Calculations on CdZn9 (space group Amm2, #38) with WC (remark: doubtful: the k-mesh, or the interpolation on it, may be too coarse) yield an average DOS within approximately ±0.2 eV of the Fermi level of 0.235 states/eV per atom.

With GGA-PBEsol, we obtain for Mo2Rh3 (space group P-3m1, #164) an average DOS within approximately ±0.2 eV of the Fermi level of 1.334 states/eV per atom.